a fit to the RPA's screening (on r²SCAN's bands) predicts that diopside (calcium magnesium disilicate) (C2/c, #15) has a range-separation parameter of the model dielectric function of 1.45 Å⁻¹. DFT (r2SCAN) gives La2 Na1 O6 Ta1 (P2_1/c, #14) an E_f of -3.35 eV/atom. r²SCAN+rVV10 predicts that Ge1 Te1 Zr2 (01-12) (R3m, #160) has a surface formation energy of 1.34 J m-2. DFT (r2SCAN) predicts that CaGeSe2 (Pm) has an E_f of -1.24 eV/atom. DFT (r2SCAN) gives the (212) surface of TiGaAl2 (P4/mmm) a work function of 4.24 eV. DFT (r2SCAN) gives cadmium metaarsenate (CdAs2O6) (P-31m, #162) a D_calc of 5.97 g/cm^3, an energy relative to competing phases of -65 meV atom⁻¹ and a cohesive energy Ec of 4.06 eV/atom. DFT (r2SCAN) predicts that the (013) surface of Y2FeCo2 (Immm) has a surface formation energy of 1.36 J m-2. r²SCAN+rVV10 predicts that ordered Ag2Te0.5Se2.5 (I4/m, #87) has a magnetic moment per atom of 0.00 μ_B/atom.